With hybrid DFT (HSE06), we obtain for the (10-11) surface of black dioptase (CuSiO3) (R-3) (ending in Cu over 2 O, from the bulk band edges) a valence band maximum below the vacuum level of 7.6 eV.